Calculated properties

At the GGA-PBE level, the (111) surface of YB6 (Pm-3m) (9.5 Å film) shows a work function of 4.3 eV. Experiment gives YB6 (Pm-3m) a work function of 2.2 eV.
At the MACE-MPA-0 (machine-learned potential) level, neutral Ir on the Re site (site 1 of 2) in tetragonal Re3Ir intermetallic (I4/mmm) (Re-rich case, periodic cell with 32 atoms) shows a formation energy of 0.1 eV.
At the PBE+D3(BJ) level, an atomically thin sheet of monoclinic InTeI (P21/c) (1 monolayer) shows an ionization energy of 6.0 eV.
According to PW91, an atomically thin sheet of BiSb3Se2Te4 has a calculated band gap of 0.7 eV.